fluorinated monoclinic ZrO$_2$(001) surface with 7.5 bridging F atoms per nm², surface Zr atom (bonded to 4 O and 2 F; 1.1 Å below the surface's top heavy atom; one of 4 alike) | r²SCAN+rVV10 | shortest bond length Zr-O 1.93 Å | longest bond length Zr-O 2.18 Å | shortest bond length Zr-F 2.11 Å | longest bond length Zr-F 2.14 Å